DFT results

cubic TaN(100) deposited on tetragonal Cr₅B₃(112) by r²SCAN+rVV10 → work of interfacial separation 4.16 J/m^2, minimum distance across the interface d_min 1.93 Å, work function difference (TaN minus Cr₅B₃) -2.00 eV
fcc Pt(100) deposited on cubic TiPtGe(100) by r²SCAN+rVV10 → minimum distance across the interface d_min 2.44 Å, dipole-induced potential shift at the interface 1.46 eV
tetragonal CuInS₂(110) covered by orthorhombic Sr₂Ta₂O₇(010) by r²SCAN+rVV10 with HSE06 band edges → valence band step from CuInS₂ to Sr₂Ta₂O₇ -2.75 eV, conduction band step from CuInS₂ to Sr₂Ta₂O₇ 0.416 eV
Fd-3m C(100) on Fm-3m KI(100) by r²SCAN+rVV10 → work of interfacial separation 0.365 J/m^2, minimum distance across the interface d_min 3.38 Å, dipole-induced potential shift at the interface 0.675 eV
trigonal CaMg₂As₂(101̄1) deposited on hexagonal Na₃P(0001), coincidence cell 3 by r²SCAN+rVV10 → work of interfacial separation 0.795 J/m^2, minimum distance across the interface d_min 2.48 Å, dipole-induced potential shift at the interface 1.08 eV
hexagonal Ru(0001) deposited on pyrochlore Bi₂Ru₂O₇(111) by r²SCAN+rVV10 → work of interfacial separation 2.74 J/m^2, minimum distance across the interface d_min 2.02 Å, work function difference (Ru minus Bi₂Ru₂O₇) 1.36 eV
monoclinic Ir₄Si₅(001)/tetragonal CsN₃(112) by r²SCAN+rVV10 with HSE06 band edges (remark: this method failed a lab check: a barrier's change between two metals on one substrate) → barrier height ΦBn 1.88 eV, barrier height ΦBp 3.52 eV
2D heterostructure GaSe/MoSTe by r²SCAN+rVV10 → interlayer binding energy 14.7 meV/Å^2, d_int 3.75 Å, interface dipole (ID) 0.0479 eV
R-3m SrSn2As2(0001) on P63/mmc WSe2(0001) by r²SCAN+rVV10 (remark: this method failed a lab check: work of separation) → work of interfacial separation 0.284 J/m^2
Ti(101̄1)/single-layer PtSe₂ contact by r²SCAN+rVV10 with HSE06 band edges (remark: the sheet didn't stay whole; this method failed a lab check: a barrier's change between two contacts, against spectra) → barrier height ΦBn 1.67 eV, barrier height ΦBp 0.0684 eV
cubic BAs(111)B deposited on hexagonal InGaO₃(101̄0), coincidence cell 2 by r²SCAN+rVV10 → work of interfacial separation 1.87 J/m^2, minimum distance across the interface d_min 1.37 Å, dipole-induced potential shift at the interface 1.40 eV
LuSi in contact with Si(111) by r2SCAN meta-GGA → interfacial energy γ 0.972 J/m^2